Zn<sub>2</sub>HfO<sub>4</sub> (C2/m) was studied in r2SCAN meta-GGA, where its rms displacement along one axis at 0 K (Zn) equals 0.043 Å, its rms displacement along one axis at 0 K (Hf) equals 0.029 Å and its rms displacement along one axis at 0 K (O) equals 0.055 Å.
SrAgF<sub>6</sub> (P-1) was studied in HSE06 hybrid DFT, where its electronic permittivity equals 3.73, its refractive index equals 1.93, its birefringence equals 0.498, its reflectance below the gap equals 0.101 and its electronic polarisability equals 11.9 Å³ per formula unit.